Computed values

Si: silicon with 2 B and 1 N added, and 2 Si removed, in charge state −1, structure c25d99 | PBEsol | E<sub>rel</sub> (start = 0): 0.02 eV